## Ti3Co2IrAl6 in Cmmm
MS0 results
near-Fermi-level density of states (DOS, window half-width ≈ 0.4 eV): 0.581 states/eV per atom
formation energy referenced to the P4/mmm phases of TiCoAl<sub>2</sub> and TiIrAl<sub>2</sub>: -5.144 meV/atom

## TaV<sub>2</sub>Pd<sub>9</sub> in P-3m1
BLYP results
near-Fermi-level density of states (DOS, window half-width ≈ 0.4 eV): 0.787 states/eV per atom
spin polarisation of the electronic states near the Fermi level: 80.32 %
highest spin magnetic moment among all atomic sites: 1.974 μ_B